When cubic In₃Sn (space group Fm-3m, cubic) is calculated with DFT-r2SCAN (remark: doubtful: the cell and its end members may not have kept one structure), the mixing enthalpy (reference states: In and Sn, both in space group Im-3m) is -23.04 meV per atom.